Calculated properties

rev-vdW-DF2 gives the reaction ScCl3* + H* → ScCl2* + HCl* on Al/Sc-terminated Al3Sc(111) precovered with 10.3 H per nm² (slab area 1.16 × 10⁻¹⁴ cm² per cell) (remark: the barrier may be far too high, as the path may not begin at the reactant's lowest pose; the layer rearranges into a higher form than its reference, and a lower one may exist; the saddle is mainly another motion than the bond's breaking) a length of the breaking Sc-Cl bond in the transition state of 4.11 Å, a d(Cl–H) at the transition state for the incipient bond of 1.31 Å, a transition-state imaginary-mode wavenumber with immobile slab atoms, sign dropped of 182 cm⁻¹, a transition-state net Bader charge of the adsorbate of 0.09 e and a ΔE_ZPE‡ for the forward reaction of 0.00 eV.